{"compound": "filled skutterudite Co4SnSb12", "method": "r²SCAN", "magnetic moment per atom [Bohr magnetons per atom]": 0.00}
{"compound": "Cu2HgSiSe2S2", "space_group": "C2", "method": "r2SCAN+rVV10", "particle flatness (Wulff model)": 1.22, "area fraction of the dominant facet family in the Wulff shape [%]": 29, "area-weighted mean surface energy from the Wulff construction [J m-2]": 0.56}
{"compound": "Y3MgNi2Bi4", "space_group": "R3m", "method": "HSE06+D3", "mean atomic volume [Å³/atom]": 23.9}
{"compound": "Zr3Ni", "space_group": "Cmcm", "method": "r²SCAN", "heat of formation [eV atom⁻¹]": -0.22}
{"compound": "Ag16Cd7PdSi8Se24S8", "space_group": "Cm", "method": "HSEsol", "computed energy band gap [eV]": 0.93}
{"compound": "MgNiIr4Zn2", "space_group": "Pmm2", "method": "r²SCAN", "incompressibility [GPa]": 224}
{"compound": "ScTiO", "space_group": "P4/nmm", "method": "r²SCAN", "magnetic moment per atom [Bohr magnetons per atom]": 0.00}
{"compound": "CrSi2O7", "space_group": "C2", "method": "r²SCAN", "mean atomic volume [Å³/atom]": 15.4}
{"compound": "CaCoSi2", "space_group": "P21/m", "system": "(100) surface plane", "method": "RPBE", "remark": "on (100), N next to Ca, H to Ca and Si", "dissociative adsorption barrier of gas-phase NH3 (RPBE) [eV]": 0.36, "activation barrier E_a for NH3(ads) dissociation calculated with the RPBE functional [eV]": 0.99, "RPBE transition-state energy for NH3 dissociation [eV]": 0.36}
{"compound": "Co3RuPd2", "space_group": "P4/mmm", "method": "r²SCAN", "incompressibility [GPa]": 199}
{"compound": "La5Ni3Ga2Si3BrF", "space_group": "R3m", "method": "r2SCAN+rVV10", "heat of formation [eV atom⁻¹]": -1.21}
{"compound": "TiSiP2TeO12", "space_group": "P-1", "method": "r2SCAN+U+rVV10", "ρ_calc [g/cm3]": 3.47, "energy relative to competing phases [meV per atom]": 62}